With MACE-MPA-0 (machine-learned potential), we obtain for Mn2Co5Si (Pbam) (remark: without LO-TO splitting) a highest zone-center phonon of 383 cm-1. With rVV10, we obtain for C6H10O3 (P3_2) (pressurized to 8 GPa) (remark: without LO-TO splitting) a highest zone-center phonon of 3254 cm-1. Calculations on Al4GaN2As3 (I-4m2) with SG4 (remark: without LO-TO splitting) yield a highest zone-center phonon of 513 cm-1. Calculations on Sc4CP2 (I4/mmm) with PET-OMat-S (machine-learned potential) (remark: without LO-TO splitting) yield a highest zone-center phonon of 643 cm-1. Calculations on C6H2Cl2O4 (P2_1/c) (pressurized to 6 GPa) with PET-OMat-S+D3(BJ) (machine-learned potential) (remark: without LO-TO splitting) yield a highest zone-center phonon of 2636 cm-1. With MACE-MPA-0 (machine-learned potential), we obtain for Au5Fe2Si (Pbam) (remark: not the ground state; doubtful: it relaxed to a cell whose proportions differ from the given one's by over 8%; without LO-TO splitting) a highest zone-center phonon of 256 cm-1. With PET-MAD-S 1.6 (machine-learned potential), we obtain for ZrSrF6 (R-3) (remark: without LO-TO splitting) a highest zone-center phonon of 611 cm-1. With DFT (LDA), we obtain for Cr3MnTe4 (P-42m) (remark: without LO-TO splitting) a highest zone-center phonon of 280 cm-1. With hybrid DFT (HSE06), we obtain for Cr2ScB6 (P6/mmm) (remark: without LO-TO splitting) a highest zone-center phonon of 920 cm-1. With rVV10, we obtain for C5H8F4N2O (C2/c) (pressurized to 2 GPa) (remark: without LO-TO splitting) a highest zone-center phonon of 3066 cm-1. Calculations on SnCuNiPd (Pmmm) (under +2.4% shear between [001] and [010]) with hybrid DFT (HSE06) (remark: without LO-TO splitting) yield a highest zone-center phonon of 224 cm-1. With EAM (force field), we obtain for Ta5Ni (Cmmm) (remark: without LO-TO splitting) a highest zone-center phonon of 171 cm-1. Calculations on Mn5Pb2Al (I4/mmm) with hybrid DFT (HSE06) (remark: doubtful: it relaxed to a cell whose proportions differ from the given one's by over 8%; without LO-TO splitting) yield a highest zone-center phonon of 233 cm-1. Calculations on MnCo3 (P4/mmm) with MACE-MPA-0 (machine-learned potential) (remark: without LO-TO splitting) yield a highest zone-center phonon of 226 cm-1. Calculations on H-type La2Si2O7 (+0.75% uniaxial strain parallel to [010]) with DFT (PBEsol) (remark: without LO-TO splitting) yield a highest zone-center phonon of 1003 cm-1. With MACE-MPA-0 (machine-learned potential), we obtain for Cr3La2Si (P6_3/mmc) (remark: without LO-TO splitting) a highest zone-center phonon of 333 cm-1. Calculations on C30H10F6N2O4S2 (P2_1/c) (pressurized to 4 GPa) with HSE06+D3(BJ) (remark: doubtful: the cell isn't fully relaxed; without LO-TO splitting) yield a highest zone-center phonon of 3316 cm-1. Calculations on PdCu5V2 (P-4m2) with SevenNet-l3i5 (machine-learned potential) (remark: without LO-TO splitting) yield a highest zone-center phonon of 247 cm-1. Calculations on Hf2Ca2S3O3 (Fmm2) with PET-OMat-S (machine-learned potential) (remark: without LO-TO splitting) yield a highest zone-center phonon of 710 cm-1. Calculations on Fe2PtNi3 (P4/mmm) with DFT (PBEsol) (remark: without LO-TO splitting) yield a highest zone-center phonon of 287 cm-1. With r2SCAN+D3(BJ), we obtain for C6H10N2O4 (Ibam) (pressurized to 4.5 GPa) (remark: without LO-TO splitting) a highest zone-center phonon of 3259 cm-1. Calculations on AuCuCs2I6 (I4/mmm) with PET-OMAD-S (machine-learned potential) (remark: without LO-TO splitting) yield a highest zone-center phonon of 261 cm-1. With PET-OMat-S (machine-learned potential), we obtain for Ga6Fe5Mn (Immm) (remark: not the ground state; without LO-TO splitting) a highest zone-center phonon of 258 cm-1. With PET-OMat-S (machine-learned potential), we obtain for AlCo3WMo2Ge2 (Pm) (remark: without LO-TO splitting) a highest zone-center phonon of 399 cm-1.